Calculated properties

* α-cristobalite SiO2(101) slab with single (Q3) silanols at a coverage of 4.9 nm⁻², surface O atom (bonded to Si, and to Al of the adsorbate; 0.4 Å below the adsorbate-free surface's top heavy atom) beside the adsorbed product of the step O-AlCl2* + H2O → O-AlCl(OH)* + HCl (earlier: AlCl3 monomer binds at O-H and loses Cl as HCl), adsorbate coverage of 0.61 per nm²: r²SCAN+rVV10 (remark: the product may have lower forms) O–Si bond length 1.59 Å, length of the O-Al bond to the adsorbed species 1.71 Å